Calculated properties

* monoclinic AlScN<sub>2</sub> in C2/m, No. 12, (100) biaxial strain, ε = -1.5%: DFT (PBEsol) lowest q = 0 optical phonon frequency ν<sub>opt</sub> (minus sign if imaginary) 199.2 1/cm
* hexagonal GdCuO<sub>2</sub> in P6<sub>3</sub>/mmc, No. 194, (0001) biaxial strain, ε = -2%: DFT (PBEsol) lowest q = 0 optical phonon frequency ν<sub>opt</sub> (minus sign if imaginary) 28.61 1/cm
* orthorhombic WNi<sub>2</sub> in Immm, No. 71, (001) biaxial strain, ε = -2%: hybrid DFT (HSE06) lowest q = 0 optical phonon frequency ν<sub>opt</sub> (minus sign if imaginary) 154.3 1/cm
* tetragonal CaPbSe<sub>2</sub> in P4/mmm, No. 123, using the SrPbSe<sub>2</sub> cell parameters: DFT (PBEsol) lowest q = 0 optical phonon frequency ν<sub>opt</sub> (minus sign if imaginary) 42.06 1/cm